Computed values

- H interstitial in amorphous In-Ga-O (In:Ga = 1:2), number of atoms: 180, sample index: 2: r2SCAN + transition-state theory (remark: a learned potential made the glass; not checked against measurements) D_H/D_D at 100 °C 2.8, D_H/D_D at 200 °C 2.3, D_H/D_D at 300 °C 2.0, D_H/D_D at 400 °C 1.8
- H interstitial in amorphous In-Ga-Zn-O (In:Ga:Zn = 1:3:6), number of atoms: 154, sample index: 3: r2SCAN + transition-state theory (remark: a learned potential made the glass; not checked against measurements) D_H/D_D at 100 °C 3.0, D_H/D_D at 200 °C 2.4, D_H/D_D at 300 °C 2.1, D_H/D_D at 400 °C 1.8
- H interstitial in amorphous In-Ga-Zn-O (In:Ga:Zn = 2:3:1), number of atoms: 174, sample index: 6: r2SCAN + transition-state theory (remark: a learned potential made the glass; not checked against measurements) D_H/D_D at 100 °C 3.8, D_H/D_D at 200 °C 2.9, D_H/D_D at 300 °C 2.4, D_H/D_D at 400 °C 2.1
- interstitial H in amorphous In-Zn oxide (In:Zn = 1:2), 156-atom sample no. 4: r2SCAN + transition-state theory (remark: a learned potential made the glass; not checked against measurements) D_H/D_D at 100 °C 2.2, D_H/D_D at 200 °C 1.6, D_H/D_D at 300 °C 1.4, D_H/D_D at 400 °C 1.3